DFT results

crystal & space group & theory & result & experimental value \\
\hline
ErPd2In & Fm-3m & r2SCAN & 5d orbital population per Er atom (occupied states) 2.0; centroid of the occupied Er 5d PDOS (E$_{F}$ = 0) -2.90 eV; 4d orbital population per Pd atom (occupied states) 9.3; centroid of the occupied Pd 4d PDOS (E$_{F}$ = 0) -3.26 eV; 5s orbital population per In atom (occupied states) 1.1; centroid of the occupied In 5s PDOS (E$_{F}$ = 0) -6.09 eV & - \\
sodium yttrium double carbonate & C2/c & r2SCAN shifted to the HSE06 gap & refractive index at 589 nm in a direction 36° from the a axis 1.52; refractive index at 589 nm at 52° to the c axis 1.67; refractive index along the b axis at 589 nm 1.72 & - \\
thallium selenide iodide & P4/mnc & HSE06 & calculated smallest valence-to-conduction band separation at the same k-point 1.91 eV; calculated band gap with SOC 1.66 eV; calculated minimum direct band gap with spin-orbit coupling 1.66 eV & band gap = 1.86 eV, band gap = 1.86 eV (tetragonal, direct) \\
CaBi3Ru4O14 & C2 & r2SCAN & second-order elastic constant C$_{44}$ 80.8 GPa; second-order elastic constant C$_{55}$ 89.1 GPa; second-order elastic constant C$_{66}$ 86.5 GPa; second-order elastic constant C$_{15}$ -6.7 GPa; second-order elastic constant C$_{25}$ 11.6 GPa; second-order elastic constant C$_{35}$ -0.4 GPa & - \\